Simulation summary

r²SCAN+U shifted to the HSE06 gap run on calcium tungsten molybdenum oxide (Ca₂WMoO₆) (space group #12) finished: refractive index for 589 nm light polarised at an angle of 19° to the a-axis = 2.40, nb(589 nm) = 2.45, principal index of refraction at λ = 589 nm with vibration direction 55° from c = 2.49
r²SCAN shifted to the HSE06 gap run on protactinium plutonium oxide (PaPuO₄) (space group #141) finished: refractive index at 589 nm (E ⊥ c) = 3.23, refractive index nc at 589 nm = 2.91
r²SCAN shifted to the HSE06 gap + SOC run on Bi(SH)S (space group Pnma) finished: refractive index for 589 nm light polarised parallel to the a-axis = 3.34, nb(589 nm) = 4.14, refractive index nc at 589 nm = 3.66
r²SCAN shifted to the HSE06 gap run on CsLa(NH₂)₄ (space group #9) finished: refractive index for 589 nm light polarised at an angle of 43° to the a-axis = 1.68, principal index of refraction at λ = 589 nm with vibration direction 20° from c = 1.70, nb(589 nm) = 1.72
r²SCAN shifted to the HSE06 gap run on barium protactinium plutonium oxide (Ba₂PaPuO₆) (space group #14) finished: principal index of refraction at λ = 589 nm with vibration direction 19° from c = 2.06, nb(589 nm) = 2.09, refractive index for 589 nm light polarised at an angle of 16° to the a-axis = 2.10
r²SCAN+U shifted to the HSE06 gap run on Mn₂(SO₄)(OH)₂ (space group #15) finished: refractive index for 589 nm light polarised at an angle of 25° to the a-axis = 1.68, nb(589 nm) = 1.69, principal index of refraction at λ = 589 nm with vibration direction 50° from c = 1.70
r²SCAN+rVV10 shifted to the HSE06 gap run on C₁₃H₁₅BrF₄N₂ (space group #9) finished: nb(589 nm) = 1.65, refractive index for 589 nm light polarised at an angle of 33° to the a-axis = 1.74, principal index of refraction at λ = 589 nm with vibration direction 11° from c = 1.78
r²SCAN+rVV10 shifted to the HSE06 gap run on cadmium neptunium iodide (CdNpI₆) (space group #162) finished: refractive index at 589 nm (E ⊥ c) = 2.50, refractive index nc at 589 nm = 2.53
r²SCAN+rVV10 shifted to the HSE06 gap run on KAg₂AsSe₃S (space group #8) finished: refractive index for 589 nm light polarised at an angle of 8° to the a-axis = 2.99, principal refractive index at 589 nm (axis nearly normal to the ab plane) = 3.15, nb(589 nm) = 3.62
r²SCAN shifted to the HSE06 gap run on FrRb2Ga9 (space group I-4m2) finished: refractive index at 589 nm (E ⊥ c) = 4.17, refractive index nc at 589 nm = 5.49
r²SCAN+rVV10 shifted to the HSE06 gap run on RbSeS₂ (space group #1) finished: principal index of refraction at λ = 589 nm with vibration direction 39° from c = 2.15, principal refractive index at 589 nm (23° from b) = 2.93, refractive index for 589 nm light polarised at an angle of 51° to the a-axis = 4.49
r²SCAN shifted to the HSE06 gap run on lithium cerium selenide (Li₂CeSe₃) (space group #12) finished: refractive index at 589 nm normal to the ab plane = 3.59, refractive index for 589 nm light polarised parallel to the a-axis = 4.03, nb(589 nm) = 4.05
r²SCAN shifted to the HSE06 gap run on Sm₃WO₆(BO₃) (space group #173) finished: refractive index at 589 nm (E ⊥ c) = 2.04, refractive index nc at 589 nm = 2.08
r²SCAN+rVV10 shifted to the HSE06 gap run on potassium manganese sulfide (K₂MnS₂) (space group #72) finished: refractive index for 589 nm light polarised parallel to the a-axis = 2.01, nb(589 nm) = 1.98, refractive index nc at 589 nm = 2.13
r²SCAN shifted to the HSE06 gap run on ZnMoN2 (space group P63/mmc) finished: refractive index at 589 nm (E ⊥ c) = 4.21, refractive index nc at 589 nm = 3.25
r²SCAN shifted to the HSE06 gap run on K₅TcO₄F₂ (space group #38) finished: refractive index for 589 nm light polarised parallel to the a-axis = 1.65, nb(589 nm) = 1.65, refractive index nc at 589 nm = 1.69